HSE06 predicts that LaAlCN2O2 (P3m1, trigonal) has a calculated E_gap of 4.01 eV.

HSE06 gives VMo2S4 (C2/m, monoclinic) (remark: not the ground state) a calculated E_gap of 0.00 eV.

r²SCAN predicts that Cs2GeCl5I (I4mm) has a lattice constant a of 7.706 angstrom, a lattice constant c of 10.10 angstrom, a crystallographic density D_x of 3.558 g/cm^3, an average nearest-neighbor distance of 2.679 angstrom, a minimum first-shell coordination distance d_min of Cl of 2.293 angstrom and a maximum first-shell bond length around chlorine of 2.331 angstrom.

HSE06+D3(BJ) gives BiTeI (C2/m, monoclinic) a minimum optical phonon frequency ω_min at the Γ point (imaginary modes negative) of 38.10 cm^-1.